Calculated properties

a single Cu adatom on Mo(110) was studied in r²SCAN+rVV10, where its closest Mo separation at the diffusion saddle point (lowest-barrier hop) equals 2.48 angstrom, its perpendicular height at the transition state for the most favourable hop, referenced to the clean surface's highest atom equals 2.01 angstrom, its Bader charge at the saddle point for the most favorable hop equals -0.23 e and its absolute Hirshfeld spin moment of the adatom at the saddle point of the easiest hop equals 0.00 Bohr magnetons.